Computed values

formula & space group & case & theory & density of states N(E) averaged over approximately E$_{F}$ ± 0.4 eV [states/eV per atom] & largest atomic spin magnetic moment [μ_B] & strain energy [meV per atom] & uniaxial normal stress (compression negative) [GPa] \\
\hline
Mn$_{2}$AuZn intermetallic & P4/mmm & under uniaxial strain of -2.25% in the [001] direction & DFT-PBE & 0.684 & 3.596 & 1.427 & -1.246 \\